Simulation summary

B2GP-PLYP-D3(BJ)//ωB97X-D3(BJ) run on gas-phase dissociative electron attachment e⁻ + Hf(NHMe)(NMe2)3 → Hf(NHMe)(NMe2)2⁻ + NMe2 (remark: not checked against measurements) finished: thermochemical threshold at 0 K = 3.95 eV
r2SCAN on HSE06 geometries run on zinc-blende GaAs [F-43m], B on Ga's site next to Ga on As's site, charge -1, spin 1/2, about Cs symmetry, nucleus: Ga with 1 B at 2.12 Å and 3 Ga at 2.43 to 2.54 Å, part of the defect and with the most spin finished: local spin population from Voronoi analysis = 0.208 electrons
LAK on r2SCAN geometries run on amorphous Ga-Zn oxide (Ga:Zn = 1:1), Zn atom (bonded to 4 O; to 5 O without the defect; 2.04 Å from the defect) at an O vacancy (charge +2; the missing O was bonded to 2 Ga and 1 Zn; nearest metals Ga at 1.9 Å, Zn at 2.0 Å, Ga at 2.7 Å, Ga at 3.3 Å and Zn at 3.4 Å) (remark: such values missed their lab check; a learned potential made the glass) finished: ⁶⁷Zn quadrupolar coupling constant C_Q = 40.1 MHz
HSE06 run on hafnia [P42/nmc], point defect Ir_Hf (remark: spin-orbit coupling matters here, and is left out; less sure for a partly filled d or f shell; the host's gap may be too narrow) finished: (2+/+) thermodynamic transition level above the valence band edge = 1.63 eV, (2+/+) thermodynamic transition level below the conduction band edge = 4.71 eV, (+/0) thermodynamic transition level above the valence band edge = 2.17 eV, (+/0) thermodynamic transition level below the conduction band edge = 4.16 eV, (0/-) thermodynamic transition level above the valence band edge = 3.18 eV, (0/-) thermodynamic transition level below the conduction band edge = 3.16 eV
r2SCAN ΔSCF run on amorphous In-Ga-Zn oxide (In:Ga:Zn = 4:1:1), random atom, defect-free (remark: not checked against measurements; a learned potential made the glass) finished: Zn 2p XPS binding-energy shift from the element's mean in the defect-free film (14-site average) = -0.08 eV, Zn 2p core-level shift (CLS) from the mean Zn 2p BE of the defect-free film, minimum across 14 sites = -0.36 eV, Zn 2p core-level shift (CLS) from the mean Zn 2p BE of the defect-free film, maximum across 14 sites = 0.29 eV, site-to-site variation (1σ) in the Zn 2p core-level shift across 14 sites = 0.22 eV, Zn 2p ⟨ΔEb⟩ over the 8 sites with bonds to 4 O (zero at the mean Zn binding energy of the film without defects) = 0.00 eV, Zn 2p ⟨ΔEb⟩ over the 6 sites with bonds to 5 O (zero at the mean Zn binding energy of the film without defects) = -0.18 eV
r2SCAN with a full core hole run on Ga-Zn-O in the amorphous phase (Ga:Zn at. ratio 1:2), O atom (of a hydroxyl; neighbours Ga at 1.91 Å (which has 4 O), Zn at 2.02 Å (4 O); H at 0.984 Å; 0.98 Å from the defect) at interstitial H (charge +1; as a hydroxyl; nearest metals Ga at 2.5 Å, Zn at 2.5 Å, Zn at 2.8 Å, Ga at 3.0 Å and Zn at 3.3 Å), 1 eV broadening, energy scale calibrated to ZnO's measured peak (remark: such values missed their lab check; a learned potential made the glass; includes a lasting rearrangement of the glass) finished: photon energy at which the O K-edge absorption cross section first reaches 0.25 Mb = 533.79 eV, E_centroid (O K-edge XAS, 528–548 eV) = 539.38 eV, photon energy of the 1st of 3 absorption maxima at the oxygen K edge = 536.0 eV, hν at the 2nd of 3 O K-edge absorption maxima = 538.6 eV, E_peak (O K-edge absorption, peak 3 of 3) = 546.2 eV
DD-RSH-CAM run on B1 lead(II) sulfide, point defect Bi_S (remark: this method missed its lab check) finished: max. stable charge state q = 0.00 e, lower end of the stable charge-state range = -1 e
r2SCAN run on amorphous Ga-Zn oxide (Ga:Zn = 5:1), Zn atom (bonded to 4 O; 3.88 Å from the defect) at an O vacancy holding one H (charge +1; as H on metal; the missing O was bonded to 3 Ga; nearest metals Ga at 1.6 Å, Ga at 1.9 Å, Ga at 2.3 Å, Ga at 3.2 Å and Ga at 3.6 Å) (remark: such values missed their lab check; a learned potential made the glass; includes a lasting rearrangement of the glass) finished: ⁶⁷Zn quadrupolar coupling constant C_Q = -23.3 MHz, electric-field-gradient (EFG) asymmetry η = 0.82
DD-r2SCAN run on wurtzite ZnO [P63mc], Ag on Zn's site next to Na on Zn's site, in its lowest form at each charge (remark: the pair may not be bound; not checked against measurements) finished: defect relaxation volume in charge state -2 at EF = E_VBM = 11.5 Å^3, relaxation volume at charge -2, Fermi level at the bottom of the conduction band = 6.5 Å^3, linear strain dependence of the formation energy under in-plane biaxial tension on (001), defect charge -2, Fermi level pinned at the valence band edge = -132 meV/%, rate of change of formation energy with axial tensile strain, stress applied along [100] only, charge -2, electron chemical potential at the valence band maximum = -36 meV/%
HSE06 on r2SCAN geometries run on amorphous In-Ga-Zn oxide (In:Ga:Zn = 2:3:1), O atom (neighbours Ga at 1.84 Å (which has 4 O), Ga at 1.86 Å (4 O), Ga at 2.00 Å (4 O); 3.69 Å from the defect) at interstitial H (charge -1; as H on metal; nearest metals Ga at 1.7 Å, Zn at 1.8 Å, Ga at 2.7 Å, Ga at 3.1 Å and In at 3.2 Å) (remark: such values missed their lab check; a learned potential made the glass; usually not the lowest form at this charge) finished: nuclear quadrupole coupling constant C_Q of ¹⁷O = 4.97 MHz, electric-field-gradient (EFG) asymmetry η = 0.68
r2SCAN+rVV10 run on polar orthorhombic (Pca21) HfO2 with Si on 6.25% of the cation sites and Sn on 6.25% of the cation sites, stress-free, one quasi-random Hf28Si2Sn2O64 cell (remark: the polar phase is strongly distorted) finished: effective coordination number of silicon = 4.9, average bond length of Si = 1.764 angstrom, effective coordination number of hafnium = 6.2, average bond length of Hf = 2.109 angstrom, effective coordination number of tin = 5.9, average bond length of Sn = 2.057 angstrom
LAK on r2SCAN geometries run on In-Zn-O in the amorphous phase (In:Zn at. ratio 2:1), In atom (bonded to 5 O; to 6 O without the defect; 3.94 Å from the defect) at an O vacancy (charge +2; the missing O was bonded to 3 In and 1 Zn; nearest metals In at 2.3 Å, Zn at 2.4 Å, In at 2.7 Å, In at 2.8 Å and In at 3.0 Å) (remark: such values missed their lab check, which had only other elements; a learned potential made the glass; includes a lasting rearrangement of the glass) finished: ¹¹⁵In NQCC (C_Q) = 257 MHz
RPBE//r2SCAN+rVV10 run on H-terminated Ge(111) with one H per top-layer Ge atom, etch step (*Ge)GeF3 + F(g) → *Ge• + GeF4(g) (F• breaking the last Ge-Ge back bond), 1.25 nm² cell (remark: not checked against measurements; its electronic state is in doubt) finished: energy change of reaction, separated reactants to products after desorption = -2.91 eV
ωB97X-D3(BJ) run on NbH2F3 + H2 → NbH3F2 + HF protolysis transition state in the gas phase, singlet path finished: r(H–F) for the bond being formed = 1.14 angstrom, Mayer bond order (MBO) of the H–F bond being formed = 0.46
r2SCAN+rVV10 run on SiOCN glass (H atomic fraction 11%, model stoichiometry Si40O40N18C10H14), reaction Si-C + H2S → Si-SH + H-C of one molecule with one Si-C bond, at one 1.86 Å bond picked as typical, with the attacked Si bonded to 2 O, 1 N and 1 C, and the leaving C to 2 H and 2 Si at angles of 109°, 110° and 112° to the bond (remark: this method missed its lab check on reaction energies; the glass is a bond-switching model) finished: free energy change of the reaction at 25 °C with every gaseous species at 1 bar = 0.70 eV, free energy change of the reaction at 400 °C with every gaseous species at 1 bar = 1.32 eV, free energy change of the reaction at 900 °C with every gaseous species at 1 bar = 2.10 eV
binary-encounter-Bethe (BEB) theory on G0W0 levels//ωB97X-D3(BJ) run on gaseous SnMe2(SiH3), name: dimethyl(silyl)tin (remark: not checked against measurements) finished: electron ionization (EI) cross-section peak energy = 59 eV
r2SCAN+rVV10 run on rearranged form of bare monoclinic ZrO2(001), after replacing 0.9 O per nm² by S, 1.07 nm² cell (remark: from a provisional projection) finished: ICOHP_avg,before of retained Zr–O back bonds for surface Zr that ends up bonded to 1 added S = -4.66 eV, back-bond strength as mean ICOHP after modification, intact Zr–O bonds of surface Zr bonded to 1 added S = -4.77 eV
r2SCAN run on B atom replacing Si at the coincident-lattice interface between tetragonal MoSi2(110) and the O-terminated (0001) face of α-quartz SiO2, substituting for Si 0.2 Å from the interface plane, towards the SiO2, one solute atom per 1.59 nm², matched at 9:7 surface cells, rotated by 19°, SiO2 strained by 4.4% and 4% (remark: not checked against measurements; an idealized interface, with no sites tried inside the SiO2; the partner has distorted; the solute relaxes over 1 Å off that site) finished: solute binding energy relative to a substitutional site in bulk MoSi2, negative if bound = -1.15 eV
harmonic transition-state theory on rev-vdW-DF2 run on reaction Al(N(CH3)2)3* → Al(N(CH3)2)2* + N(CH3)2* on Al-terminated θ-CuAl2(001) precovered with 1.1 iPr-amd per nm², 1.83 nm² cell, iPr-amd: N,N'-diisopropylacetamidinate (remark: this method missed its lab check on clean surfaces' barriers; the surface itself rearranges; may be too fast, as any rise to the separated fragments isn't counted) finished: base-10 logarithm of the forward reaction rate constant in s⁻¹ at 200 °C = 2.5, base-10 logarithm of the forward reaction rate constant in s⁻¹ at 300 °C = 4.5, base-10 logarithm of the forward reaction rate constant in s⁻¹ at 400 °C = 5.9
r2SCAN run on molybdenum phosphide [P-6m2], free-standing wire, 2.05 nm across and running along [0001],, 73 atoms per repeat, as Mo37P36 finished: N_broken/N_bulk for bonds no longer than 2.94 Å in the ideal cut = 10 %, share of atoms with fewer nearest neighbours than in the bulk (ideal cut) = 29 %
LDA run on polar orthorhombic (Pca21) Hf0.5Zr0.5O2 with C on 1.56% of the anion sites and compensating vacancies on 1.56% of the O sites, stress-free, one quasi-random Hf16Zr16CO62 cell (remark: not checked against measurements) finished: cell length a = 5.174 angstrom, cell length b = 5.016 angstrom, lattice constant c = 5.037 angstrom
r2SCAN+rVV10//rev-vdW-DF2 run on reaction 9/4 Pt(s) + O3(g) → 3/4 Pt3O4(s) (remark: not checked against measurements) finished: ZPE-uncorrected reaction energy (electronic energies only) = -4.86 eV, thermodynamic driving force as ΔG of reaction at 200 °C, each gas at 1 bar = -3.79 eV, thermodynamic driving force as ΔG of reaction at 300 °C, each gas at 1 bar = -3.58 eV, thermodynamic driving force as ΔG of reaction at 400 °C, each gas at 1 bar = -3.38 eV
rev-vdW-DF2 run on CH3C(C)CH3(ads) → CH3C(C)CH2(ads) + H(ads) on Al-terminated D023-ZrAl3(110) (remark: not checked against measurements) finished: ΔEr (each adsorbed species calculated separately) = 0.17 eV
LDA on r2SCAN+rVV10 geometries run on polar Pca2_1 Hf0.5Zr0.5O2(001) slab between the Ti faces of two TiN(111) electrodes shorted together, 8 cation planes thick, ordered alloy, rock-salt TiN strained to fit the film, single domain, polarization counted from cubic fluorite, with Al in place of all the outermost cations and 1/2 O removed for each outermost cation at its top interface, polarized away from the top interface (remark: not checked against measurements; the film became distorted at an interface; the reference film became distorted at an interface) finished: shift in the top-electrode electron injection barrier, referenced to the stoichiometric interface = 0.54 eV